Calculated properties

Compound	Space group	System	Functional	Electronic DOS in a window of about ±0.4 eV centered on the Fermi energy [states/eV per atom]
VNbCSn	#164	neutral vacant C site (next to 6 Nb), periodic cell with 32 atoms	PBEsol	0.638